When the reaction Ru(dmbd)(CO)3 → Ru(dmbd)(CO)2* + CO* (Ru(dmbd)(CO)3 = tricarbonyl(2,3-dimethylbutadiene)ruthenium) at a full inhibitor layer of butanal (bound by butanal → C4H7O* + ½ H2; 5.6 per nm²) on pristine TiN(100) (1.78 nm² periodic slab, gas held at 10 Pa) is calculated with transition-state theory on r2SCAN+rVV10 (remark: not checked against measurements; a higher saddle may lie on the way; from a constrained structure, not a true saddle; the inhibitors move aside, over an unknown barrier; the product can fall back, so it assumes a further step that takes 1 s; the true top may be higher; with estimated vibrations), the log10 of the net turnover frequency in s⁻¹ at 150 °C, neglecting competing reactions is -39.3, the log10 of the net turnover frequency in s⁻¹ at 250 °C, neglecting competing reactions is -34.9 and the log10 of the net turnover frequency in s⁻¹ at 350 °C, neglecting competing reactions is -31.9.
We ran HSE06 on r2SCAN geometries on a Zn atom (bonded to 4 O; 3.75 Å from the defect) at an O vacancy holding one H (charge -1; as H on metal; the missing O was bonded to 4 Zn; nearest metals Zn at 1.4 Å, Zn at 1.6 Å, Zn at 1.8 Å, Zn at 2.2 Å and Zn at 3.6 Å) in amorphous Ga-Zn oxide (Ga:Zn = 1:5) (remark: such values missed their lab check; a learned potential made the glass; metals trap two of the electrons, and in HSE06 such forms are almost never as stable as charge +1; the sign means little, as η is near 1) and found that its ⁶⁷Zn quadrupolar coupling constant C_Q is 26.1 MHz.
When the gas-phase dissociation AlMe2(NEtMe) → AlMe(NEtMe) + CH3 is calculated with r2SCAN-D4//ωB97X-D3(BJ) (remark: not checked against measurements), the bond cleavage energy at 0 K is 3.28 eV.
When gaseous Cr(acac)3 (name: tris(acetylacetonato)chromium) is calculated with ωB97X-D3(BJ), the vibrational zero-point energy is 9.338 eV.